DFT results

crystal; system; functional; remark; Ga 2p3/2 binding energy (referenced to the vacuum level of the adsorbate-free surface, calibrated to one measured line) [eV]
bare β-Ga2O3 (010) surface; "surface Ga atom (bonded to 3 O, and to O of the adsorbate; 0.1 Å below the adsorbate-free surface's top heavy atom) beside the adsorbed product of the step H2O → OH* + H* (H2O dissociates at a bond to H), adsorbed at a surface density of 0.73 × 10¹⁴ per cm²"; HSE06 ΔSCF on r²SCAN+rVV10 geometries; "its lab check passed, but had no case like this; the surface is metastable, as it has a lower form; its calibration, in a metal, may not carry over; the product may have lower forms"; 1123.98
amorphous InGaZnO4 with 6.9 OH per nm²; "surface Ga atom (bonded to 3 O, and to N of the adsorbate; 1.1 Å below the adsorbate-free surface's top heavy atom) beside the adsorbed product of the step O-Zr(C5H5)(NMe2)2* + H2O → O-Zr(C5H5)(NMe2)(OH)* + HNMe2 (earlier: ZrCp(NMe2)3 binds at O-H and loses NMe2 as HNMe2), coverage 0.86 per nm²"; HSE06 ΔSCF on r²SCAN+rVV10 geometries; "its lab check passed, but had no case like this; one small patch, and a learned potential made the glass; the surface is metastable, as it has a lower form; its calibration, in a metal, may not carry over; the product may have lower forms"; 1122.05
pristine GaAs(110); "surface Ga atom (bonded to 3 As, and to Si of the adsorbate; 0.2 Å below the adsorbate-free surface's top heavy atom) beside the adsorbed product of the step Si2Cl6 → SiCl3* + SiCl3* (SiCl3 = trichlorosilyl), adsorbed at a surface density of 0.74 × 10¹⁴ per cm²"; HSE06 ΔSCF on r²SCAN+rVV10 geometries; "its lab check passed, but had no case like this; its calibration, in a metal, may not carry over; the product may have lower forms"; 1121.89
pristine In0.5Ga0.5As(110); "surface Ga atom (bonded to 3 As, and to S of the adsorbate; 0.6 Å below the adsorbate-free surface's top heavy atom) beside intact adsorbed H2S, adsorbed at a surface density of 0.69 × 10¹⁴ per cm²"; HSE06 ΔSCF on r²SCAN+rVV10 geometries; "its lab check passed, but had no case like this; the alloy is an ordered stand-in; its calibration, in a metal, may not carry over"; 1121.91